Simulation summary

[RPBE//rev-vdW-DF2] dissociation of adsorbed CH3CH(CH3)OH into adsorbed CH3CH(CH3)O and H on CH2CHCH2-precovered Ru(0001) (2.9 CH2CHCH2 per nm²), simulation cell of 1.02 nm² in the surface plane (remark: the reactant is unbound in this method, so this means little): reaction barrier measured from the adsorbed reactant = 0.67 eV
[r²SCAN+rVV10//rev-vdW-DF2] reaction Sc(Me-amd)3* → Sc(CH3NC(CH3)NCH2)(Me-amd)2* + H* on Sc/Si-terminated ScSi(010) (axes c < a < b), Me-amd: N,N'-dimethylacetamidinate (remark: the same calculation in rev-vdW-DF2 missed its lab check): reaction barrier measured from the adsorbed reactant = 1.21 eV, apparent activation barrier, referenced to the gas-phase reactant = -3.01 eV
[optB88-vdW//rev-vdW-DF2] reaction Ir(Me-amd)(CO)2* → Ir(Me-amd)(CO)* + CO* on Ir(111) precovered with 6.2 CH3 per nm², 1.61 nm² cell, Me-amd: N,N'-dimethylacetamidinate (remark: the same calculation in rev-vdW-DF2 missed its lab check on clean surfaces' barriers): reaction barrier measured from the adsorbed reactant = 0.33 eV, apparent activation barrier, referenced to the gas-phase reactant = -1.47 eV, ΔE_a,app (covered − clean), with gas-phase reference states = 1.74 eV
[r²SCAN+rVV10//rev-vdW-DF2] dissociation of adsorbed H2O2 into adsorbed OOH and H on PF3-precovered Rh(111) (3.0 PF3 per nm²), simulation cell of 1.01 nm² in the surface plane (remark: the same calculation in rev-vdW-DF2 missed its lab check on clean surfaces' barriers; only an estimate, as no saddle converged; the slab's lower magnetic state isn't used; further bonds break past the saddle): reaction barrier measured from the adsorbed reactant = 0.44 eV
[optB88-vdW//rev-vdW-DF2] reaction COH* → OH* + C* on Al/Cu-terminated η2-CuAl(001) (axes b < c < a) (remark: the same calculation in rev-vdW-DF2 missed its lab check): reaction barrier measured from the adsorbed reactant = 0.07 eV
[r²SCAN+rVV10//rev-vdW-DF2] the reaction CH3C(O)CC(CH3)O* → CH3CCC(CH3)O* + O* on Al/Rh-terminated RhAl(110) precovered with 5.9 O per nm², 1.01 nm² cell (remark: the same calculation in rev-vdW-DF2 missed its lab check on clean surfaces' barriers; the surface itself rearranges): reaction barrier measured from the adsorbed reactant = 0.59 eV, reverse activation energy relative to the separately adsorbed products = 1.39 eV, ΔE_a,app (covered − clean), with gas-phase reference states = -0.12 eV
[optB88-vdW//rev-vdW-DF2] I elimination from SiIN(C(CH3)(NCH(CH3)2))(CH(CH3)2)* on Ni/Si-terminated NiSi(010), lattice axes ordered b < a < c, yielding SiN(C(CH3)(NCH(CH3)2))(CH(CH3)2)* + I* (remark: the same calculation in rev-vdW-DF2 missed its lab check): reaction barrier measured from the adsorbed reactant = 0.10 eV
[rev-vdW-DF2] CH3CH(CH3)OH* → CH3C(CH3)OH* + H* on Pt(111) (remark: this method missed its lab check; further bonds break past the saddle): reaction barrier measured from the adsorbed reactant = 0.49 eV, apparent activation barrier, referenced to the gas-phase reactant = -0.26 eV